First-principles data

crystal, space group, theory, magnetization M [μ_B/atom]
AgHf, "P4/nmm, tetragonal", PBEsol, 0.0
PoTe2O6, "P2_1/c, monoclinic", r2SCAN+D4, 0.0
TaLuO4, "P2_1, monoclinic", r2SCAN, 0.0
InHg2Li2, "P4/mbm, tetragonal", r2SCAN, 0.0
Sr2HfSnO6, P21/m, r2SCAN, 0.0
RuMoP2, "P6_3/mmc, hexagonal", r2SCAN, 0.0
Al2Re3MoB4, "Amm2, orthorhombic", HSE06, 0.0
TlTe, "P-3m1, trigonal", r2SCAN+rVV10, 0.0
LiNaCl2, "Pmc2_1, orthorhombic", r2SCAN+rVV10, 0.0
fergusonite NbYO4, "C2/c, monoclinic", r2SCAN+rVV10, 0.0
YSiBr, "P-3m1, trigonal", PBE, 0.0
Zn2NH2F3, "Cm, monoclinic", HSE06, 0.0
NiRhP, P-62m, r2SCAN, 0.0
VCsTeO6, "Ima2, orthorhombic", HSE06, 0.0
InBi2Se4I, "R3m, rhombohedral", r2SCAN+rVV10, 0.0
Al4Pt4Mg, "I4/mmm, tetragonal", PBE, 0.0